{"formula": "Na3AuGe4", "sg": "Pmmn", "xc": "DFT-r2SCAN", "imaginary dielectric function ε2 (interband only) at 3 eV": 14, "imaginary dielectric function ε2 (interband only) at 5 eV": 6.8}